Calculated properties

* orthorhombic I₂LaO₂Y in Imma: r2SCAN+D3(BJ) formation energy -3.19 eV atom⁻¹